Computed values

[GGA-PBEsol] NbFeCoSi (space group F-43m): density of states within about 0.2 eV of the Fermi level = 0.325 states/eV per atom, mean Fermi velocity = 2.574 10⁵ m/s, spin polarisation near the Fermi level = 86.04 %, largest spin moment on one atom = 1.113 μB